DFT results

Q: What does PBE give for zinc-blende SiGe [F-43m] (remark: doubtful: it includes the strain energy of another functional's geometry)?
A: The mixing enthalpy (reference states: Si and Ge, both in space group Fd-3m) is 23.20 meV/atom.

Q: What does r²SCAN give for InGa3Al2As2Sb4 [C2]?
A: The DOS within ~0.4 eV of EF is 0.348 states/eV per atom.

Task: estimate the PET-OMAD-S (machine-learned potential) result for ordered Mg0.5Zn0.5Se [P3m1].
Answer: C44 14.32 GPa

Q: What does MACE-MPA-0+D3(BJ) (machine-learned potential) give for a (11-20)-oriented alpha-magnesium bismuthide surface [P-3m1] (slab thickness = 4.7 Å)?
A: The E_surf is 0.57 J/m2.

Task: estimate the r²SCAN result for MoAlB MAB phase [Cmcm].
Answer: DOS within ~0.2 eV of EF 0.214 states/eV per atom

Task: estimate the PBE result for a (001)-oriented Fe3 Ni4 surface [C2/m] (slab thickness = 5.8 Å).
Answer: average distance from each atom to its closest neighbor 2.424 angstrom, film thickness t from the outermost nuclear positions 4.728 angstrom and separation of the closest pair of atoms 2.413 angstrom

Task: estimate the PBEsol result for the (110) surface of zinc-blende HgSe [F-43m] (4.3 Å film).
Answer: E_surf 0.16 J/m2

Q: What does vdW-DF-cx give for a carbon atom occupying a nitrogen lattice site (site 1 of 2) in beta-silicon nitride [P63/m] (substitution level 1/16)?
A: The highest spin moment of any atom is 0.521 μ_B.

Q: What does PET-OMat-S (machine-learned potential) give for a (11-20)-oriented w-boron nitride surface [P63mc] (slab thickness = 3.8 Å)?
A: The E_surf is 2.52 J/m2.

Q: What does LDA give for a 2D form of ordered HfS1.5Se0.5 [Cm] (thickness 1 layer) (remark: doubtful)?
A: The E_vac − E_CBM is 5.44 eV.

Q: What does PBE give for an aluminum atom occupying a boron lattice site in AlB2-type magnesium diboride [P6/mmm] (substitution level 1/16) (remark: doubtful: it includes the strain energy of another functional's geometry)?
A: The ΔE_sub is 2.57 eV.

As measured, LiI (Fm-3m) has an ionisation energy of 7.3 eV (photoemission threshold).
Task: estimate the HSE06 result for a (10-10)-oriented hexagonal lithium iodide surface (slab thickness = 7.9 Å).
Answer: ionization energy 7.33 eV

Q: What does vdW-DF-cx give for rutile-type palladium(II) fluoride?
A: The DOS within ~0.2 eV of EF is 0.760 states/eV per atom.

Q: What does PBE give for the (111) surface of Mn3Ge [Pm-3m] (4.1 Å film)?
A: The total magnetic moment per atom is 0.70 μB per atom.

Q: What does PBEsol give for Bi substituting for Sn in rock-salt SnSb [Fm-3m] (1 in 16)?
A: The DOS within ~0.4 eV of EF is 0.473 states/eV per atom.

Q: What does PBE give for a bismuth atom occupying a nickel lattice site in rock salt nickel oxide (substitution level 1/16) (remark: not the ground state)?
A: The DOS within ~0.4 eV of EF is 0.489 states/eV per atom, the DOS spin polarization near EF is -29.92 %, the net μ_spin per cell is 28.25 μ_B and the highest spin moment of any atom is 1.536 μ_B.